Calculated properties

formula	symmetry	functional	remark	formation energy [eV per atom]
GaIn3N3As	No. 156	DFT-HSE06	doubtful: it includes the strain energy of another functional's geometry	0.06
TaCo2B4	No. 71	WC	doubtful: it includes the strain energy of another functional's geometry	-0.57
Pt5Ge	No. 12	DFT-PBEsol	-	-0.20
ZrMnPd6	No. 123	OFR2	-	-0.56
CaRhIn2	Cmcm	SevenNet-l3i5 (machine-learned potential)	-	-0.56
InGaPSb	R3m	WC	doubtful: it includes the strain energy of another functional's geometry	-0.06
AmBi	No. 166	DFT-PBEsol	-	-0.61
Ru4Rh2NiAl7	No. 12	DFT (LDA)	doubtful: it includes the strain energy of another functional's geometry	-0.83
InAl5As4Sb2	P3m1	DFT-PBEsol	-	-0.25
Nb2WSi3C6	No. 156	PET-OMat-S (machine-learned potential)	-	0.08
Bi2GaSbTe6	P1	DFT-HSE06	doubtful: it includes the strain energy of another functional's geometry	-0.22
La4RhLi2In	No. 166	DFT-PBEsol	-	-0.29